Task: estimate the r2SCAN+rVV10 result for Ag2PdGeSe4 (I-4).
Answer: states at the Fermi level per eV per atom of its element (Ag 4d) 0.24, states at the Fermi level per eV per atom of its element (Pd 4d) 1.64, states at the Fermi level per eV per atom of its element (Ge 4s) 0.034, states at the Fermi level per eV per atom of its element (Ge 4p) 0.097 and states at the Fermi level per eV per atom of its element (Se 4p) 0.84

Q: What does r2SCAN give for Ga2Ni2Y3 (Pbcm, #57)?
A: The states at the Fermi level per eV per atom of its element (Y 4d) is 0.90, the states at the Fermi level per eV per atom of its element (Ni 3d) is 0.51, the states at the Fermi level per eV per atom of its element (Ga 4s) is 0.024 and the states at the Fermi level per eV per atom of its element (Ga 4p) is 0.51.

Q: What does r2SCAN give for Pd3Cu3B (Fd-3m)?
A: The states at the Fermi level per eV per atom of its element (Pd 4d) is 0.16, the states at the Fermi level per eV per atom of its element (Cu 3d) is 0.093 and the states at the Fermi level per eV per atom of its element (B 2p) is 0.27.

Task: estimate the r2SCAN result for ordered Hf0.375Zr0.5Ti0.125N (R-3m, #166).
Answer: states at the Fermi level per eV per atom of its element (Hf 5d) 0.34, states at the Fermi level per eV per atom of its element (Zr 4d) 0.57, states at the Fermi level per eV per atom of its element (Ti 3d) 1.15 and states at the Fermi level per eV per atom of its element (N 2p) 0.11